Simulation summary

Task: estimate the r2SCAN result for an O atom (bonded to 1 In and 2 Ga; 2.65 Å from the defect) at an O vacancy holding two H (charge +2; as one H on metal and a hydroxyl; the missing O was bonded to 1 Ga and 3 Zn; nearest metals Zn at 1.9 Å, Zn at 2.0 Å, Zn at 2.3 Å, Ga at 3.1 Å and Zn at 3.4 Å) in amorphous In-Ga-Zn oxide (In:Ga:Zn = 2:1:3) (remark: not checked against measurements; a learned potential made the glass; without the cell's charged background, about 0.2 eV higher per unit of positive charge; with the core hole its sign may differ).
Answer: initial-state contribution to the O 1s binding energy shift from the average over O atoms in the defect-free film -0.14 eV and initial-state chemical shift of the O 1s XPS binding energy from the same atom's defect-free value -0.23 eV

Task: estimate the HSE06 on r2SCAN geometries result for an O atom (bonded to 2 Ga and 1 Zn; 1.67 Å from the defect) at an O vacancy holding one H (charge -1; as H on metal; the missing O was bonded to 2 Ga and 1 Zn; nearest metals Ga at 1.7 Å, Zn at 1.9 Å, Ga at 2.5 Å, Zn at 3.2 Å and Ga at 3.3 Å) in amorphous phase of In-Ga-Zn-O with 1:3:6 cation stoichiometry (remark: such values missed their lab check; a learned potential made the glass; it may ionize in a larger cell; metals trap two of the electrons, and in HSE06 such forms are almost never as stable as charge +1).
Answer: ¹⁷O quadrupolar coupling constant C_Q 3.44 MHz

Task: estimate the rev-vdW-DF2 result for a CN adlayer on the Al/Cu-terminated (001) surface of η2-CuAl (axis setting b < c < a) (A = 1.23 nm²) (remark: the surface itself rearranges; may be far too high, as forms that rebuild the surface were set aside).
Answer: work function of the adsorbate-covered surface at 9.7 per nm² 6.78 eV and mean Bader partial charge summed over each adsorbate, at 9.7 adsorbates per square nanometer -0.87 e

Q: What does transition-state theory on r2SCAN+rVV10 give for the reaction O-H* + GeCl4 + H2O → O-GeCl3* + HCl + H2O (first ligand exchange) on α-cristobalite SiO2(101) with a single-silanol density of 4.9 nm⁻² (simulation cell of area 1.63 nm²) (remark: this method missed its lab check on barriers; a higher saddle may lie on the way; a lower path may exist; the products lie above the transition state)?
A: The log10 of the first-order rate constant in s⁻¹ for barrier crossing from the adsorbed state at 100 °C is 4.3, the log10 of the first-order rate constant in s⁻¹ for barrier crossing from the adsorbed state at 200 °C is 5.7, the log10 of the first-order rate constant in s⁻¹ for barrier crossing from the adsorbed state at 300 °C is 6.7 and the log10 of the first-order rate constant in s⁻¹ for barrier crossing from the adsorbed state at 400 °C is 7.4.

Q: What does PBEsol ΔSCF on r2SCAN+rVV10 geometries give for a C atom (bonded to H and 2 C) of intact adsorbed acetylacetone (enol) on pristine (1-102) facet of α-phase Al2O3 (surface coverage 0.82 nm⁻²) (remark: not checked against measurements; at best metastable, as a reacted form is lower)?
A: The C 1s BE shift (ref. C bound to H and 2 C in Hacac vapor) is 0.61 eV.

Task: estimate the r2SCAN ΔSCF on r2SCAN+rVV10 geometries result for a Cl atom (in AlCl2; bonded to Al) of the adsorbed product of the step O-H* + AlCl3 → O-AlCl2* + HCl on non-crystalline HfO2 carrying 6.7 OH per nm² of surface (surface coverage 0.84 nm⁻²) (remark: not checked against measurements; one small patch, and a learned potential made the glass; the product may have lower forms).
Answer: Cl 2p3/2 core-level shift (CLS) from the line of Cl bound to Al in gas-phase AlCl3 -2.94 eV, Cl 2p3/2 binding-energy shift excluding final-state relaxation, relative to Cl bound to Al in gaseous AlCl3 -2.07 eV and final-state contribution to the Cl 2p3/2 core-level shift relative to Cl bonded to Al in gas-phase AlCl3 -0.87 eV

Task: estimate the rev-vdW-DF2 result for Sc(Me-amd)Cp2 adsorbed on Al/Sc-terminated Al3Sc(111) precovered with 3.4 C2H5 per nm² (2.03 nm² cell, Me-amd: N,N'-dimethylacetamidinate) (remark: this method missed its lab check on clean surfaces).
Answer: surface binding energy of the adsorbate, E_b (negative if bound) -0.82 eV

Task: estimate the rev-vdW-DF2 result for the reaction ScCp2Cl(g) + 5/2 SiH3N(CH3)2(g) → ScSi(s) + 25/4 C2H4(g) + SiH3Cl(g) + 5/2 HCN(g) + 1/2 SiH4(g) (remark: this method missed its lab check, putting depositions too far uphill).
Answer: electronic reaction energy ΔE_r 8.35 eV, Gibbs free energy of reaction at 200 °C and 1 bar partial pressure of each gas 2.87 eV, Gibbs free energy of reaction at 300 °C and 1 bar partial pressure of each gas 1.82 eV and Gibbs free energy of reaction at 400 °C and 1 bar partial pressure of each gas 0.79 eV

Q: What does r2SCAN give for an O atom (bonded to 2 In and 1 Ga; 3.08 Å from the defect) at an O vacancy (charge +2; the missing O was bonded to 2 In and 1 Ga; nearest metals Ga at 2.4 Å, In at 2.4 Å, In at 2.4 Å, Zn at 3.0 Å and In at 3.6 Å) in amorphous phase of In-Ga-Zn-O with 1:2:1 cation stoichiometry (remark: not checked against measurements; a learned potential made the glass; without the cell's charged background, about 0.2 eV higher per unit of positive charge; with the core hole its sign may differ)?
A: The initial-state contribution to the O 1s binding energy shift from the average over O atoms in the defect-free film is 0.26 eV and the initial-state chemical shift of the O 1s XPS binding energy from the same atom's defect-free value is 0.40 eV.

Task: estimate the r2SCAN result for the 16 non-hydroxyl O atoms (those within 4 Å of the defect) at an O vacancy holding two H (charge +2; as one H on metal and a hydroxyl; the missing O was bonded to 1 In and 2 Ga; nearest metals Ga at 1.9 Å, Ga at 2.2 Å, In at 2.8 Å, In at 3.4 Å and In at 3.5 Å) in amorphous phase of In-Ga-Zn-O with 3:1:1 cation stoichiometry (remark: not checked against measurements; a learned potential made the glass; without the cell's charged background, about 0.2 eV higher per unit of positive charge).
Answer: site-averaged initial-state O 1s CLBE shift relative to the same sites without the defect 0.19 eV

Task: estimate the r2SCAN ΔSCF on r2SCAN+rVV10 geometries result for a surface In atom (bonded to 4 O, and to O of the adsorbate; 0.9 Å below the adsorbate-free surface's top heavy atom) beside adsorbed atomic O on clean (111) facet of bixbyite-structured In2O3 (surface coverage 0.56 nm⁻²) (remark: a bond of the surface opens).
Answer: XPS chemical shift of In 3d5/2 from the substrate component -0.28 eV, initial-state contribution to the In 3d5/2 core-level shift relative to the substrate peak -0.40 eV and final-state relaxation term in BE(In 3d5/2) − BE(substrate In 3d5/2) 0.12 eV

Task: estimate the rev-vdW-DF2 result for the elementary step CH3CH(CH3)OH* → CH3CH(CH3)O* + H* on CO-covered Mo(110) with 10.7 preadsorbed CO per nm² (A = 1.12 nm²).
Answer: length of the breaking O-H bond in the transition state 1.36 Å, rigid-slab imaginary frequency at the first-order saddle point, given as a positive number 1244 cm^-1, total net Bader charge of the adsorbed species in the TS geometry -0.27 e and zero-point vibrational energy correction to the forward reaction barrier -0.16 eV

Q: What does DD-PBE0 on HSE06 geometries give for the Nb_Sn-Ga_Sn associate in cassiterite (tin dioxide) (charge +1, spin 1/2, about Cs symmetry, nucleus: Sn with 6 O at 2.02 to 2.21 Å, 2.21 Å from the atom with the most spin, mean of 2 alike)?
A: The Voronoi spin population of the atom is -0.006 electrons.

Task: estimate the detailed balance with unit sticking on r2SCAN+rVV10//rev-vdW-DF2 result for CH3C(CH3)NH adsorbed on the (100) facet of NiAl with Al as the terminating layer (remark: the same calculation in rev-vdW-DF2 missed its lab check on binding energies).
Answer: log10 k_des (s⁻¹) at 200 °C -9.4, log10 k_des (s⁻¹) at 300 °C -4.6 and log10 k_des (s⁻¹) at 400 °C -1.1

Q: What does HSE06 on r2SCAN geometries give for an O atom (bonded to 1 Ga and 3 Zn; 2.71 Å from the defect) at an O vacancy holding one H (charge +1; as H on metal; the missing O was bonded to 1 In, 1 Ga and 2 Zn; nearest metals In at 2.0 Å, Zn at 2.1 Å, Zn at 2.3 Å, Ga at 2.5 Å and In at 3.6 Å) in amorphous phase of In-Ga-Zn-O with 3:2:1 cation stoichiometry (remark: such values missed their lab check; a learned potential made the glass; includes a lasting rearrangement of the glass)?
A: The ¹⁷O quadrupolar coupling constant C_Q is -2.46 MHz.

Task: estimate the r2SCAN+rVV10 result for one Ar atom in vitreous GeSe (transition-state structure in one cell's limiting constriction, whose centre lies 2.47 Å from the nearest atom of the undistorted network, shortest contact 3.08 Å from guest Ar to host Se) (remark: a learned potential made the glass; bonds of the glass change; what the saddle joins is unconfirmed; the barrier is only a lower bound for its path; a lower path may be missing).
Answer: highest harmonic frequency of the guest (host atoms fixed) 190 cm^-1 and harmonic vibrational frequency of the guest's 2nd highest mode with the glass atoms frozen 120 cm^-1

Task: estimate the LAK ΔSCF on r2SCAN geometries result for an In atom (with a share of the trapped electrons; neighbours O at 2.12, 2.13, 2.23 and 2.34 Å; nearest metal In at 2.90 Å; 1.53 Å from the defect) at an O vacancy (charge 0; the missing O was bonded to 3 In; nearest metals In at 1.5 Å, In at 1.9 Å, In at 2.7 Å, In at 2.8 Å and Zn at 2.9 Å) in amorphous indium zinc oxide with an atomic In:Zn ratio of 5:1 (remark: not checked against measurements; a learned potential made the glass).
Answer: indium 3d core-level binding energy minus its mean value in the film without defects 0.16 eV

Task: estimate the ωB97M(2) with measured sublimation enthalpies result for the reaction Ir(C2H4)2Cp(g) + 11/4 O3(g) → Ir(s) + 3/4 CpH(g) + 2 C2H4(g) + 5/4 CO2(g) + 11/4 O2(g) + 1/4 H2O(g) (remark: the same calculation in ωB97M-V missed its lab check).
Answer: heat of reaction at 298 K (ΔH) -10.18 eV

Q: What does transition-state theory on r2SCAN+rVV10 give for one Se atom on free-standing graphene with a single C vacancy whose 3 rim atoms are replaced by N (remark: not checked against measurements; bonds of the sheet break open; the atom probably desorbs more easily than it passes; rough, by a factor of ten or more; no tunnelling)?
A: The log10 k (k in s⁻¹) for crossing the sheet's penetration barrier at 25 °C, starting from the landing site is -49.0, the log10(A / s⁻¹) for passage through the sheet from the landing site at 25 °C is 12.0, the log10 k (k in s⁻¹) for crossing the sheet's penetration barrier at 400 °C, starting from the landing site is -15.0 and the log10(A / s⁻¹) for passage through the sheet from the landing site at 400 °C is 12.0.

Task: estimate the harmonic transition-state theory on r2SCAN+rVV10//rev-vdW-DF2 result for the reaction Ru(acac)2(CO)2* → Ru(acac)(CO)2* + acac* on Ru(0001) precovered with 5.0 CH3 per nm² (1.59 nm² cell, acac: acetylacetonate) (remark: the same calculation in rev-vdW-DF2 missed its lab check on clean surfaces' barriers; any barrier to entering the layer is left out; may be too fast, as any rise to the separated fragments isn't counted).
Answer: log₁₀ of the reaction probability per gas-surface collision at 300 °C, without blocking by the layer -3.6

Task: estimate the G0W0@ωB97X-D3(BJ)//ωB97X-D3(BJ) result for gaseous PtOCl (name: chlorooxoplatinum) (remark: not checked against measurements; a ground state's spin is unsure; spin-contaminated).
Answer: BE of occupied level 7 (levels counted from the highest, degeneracies grouped) 12.6 eV, BE of occupied level 8 (levels counted from the highest, degeneracies grouped) 12.8 eV, BE of occupied level 9 (levels counted from the highest, degeneracies grouped) 12.9 eV, BE of occupied level 10 (levels counted from the highest, degeneracies grouped) 13.1 eV, BE of occupied level 11 (levels counted from the highest, degeneracies grouped) 13.3 eV and BE of occupied level 12 (levels counted from the highest, degeneracies grouped) 13.6 eV

Q: What does rev-vdW-DF2 give for TiCpCl3 adsorbed on Al-terminated γ-TiAl(110) precovered with 7.3 Cl per nm² (A = 1.37 nm²) (remark: the surface itself rearranges; the layer rearranges into a lower form than its reference; the search may have missed a lower arrangement of the layer; may include a further rebuilding of the surface; the layer is metastable)?
A: The minimum adsorbate–surface Cl–Al distance is 2.44 Å, the longest intra-adsorbate Ti-C bond length is 2.36 Å, the intramolecular C–C bond length of the adsorbed species is 1.42 Å and the longest intra-adsorbate Ti-Cl bond length is 2.34 Å.

Q: What does LAK on r2SCAN geometries give for an In atom (bonded to 5 O; 2.82 Å from the defect) at interstitial H (charge -1; as a hydroxyl; nearest metals Zn at 2.4 Å, Zn at 2.6 Å, In at 2.7 Å, In at 2.8 Å and In at 2.8 Å) in amorphous indium zinc oxide with an atomic In:Zn ratio of 2:1 (remark: such values missed their lab check, which had only other elements; a learned potential made the glass; it may ionize in a larger cell; metals trap two of the electrons, and in HSE06 such forms are almost never as stable as charge +1)?
A: The indium-115 quadrupolar coupling C_Q is -93 MHz.

Q: What does LAK on r2SCAN geometries give for an O atom (bonded to 2 In and 2 Zn; 2.66 Å from the defect) at interstitial H (charge -1; as H on metal; nearest metals Zn at 1.6 Å, In at 2.6 Å, Zn at 2.7 Å, Ga at 3.1 Å and Zn at 3.1 Å) in amorphous In-Ga-Zn oxide (In:Ga:Zn = 5:1:6) (remark: such values missed their lab check; a learned potential made the glass; usually not the lowest form at this charge; includes a lasting rearrangement of the glass)?
A: The ¹⁷O quadrupolar coupling constant C_Q is 5.23 MHz.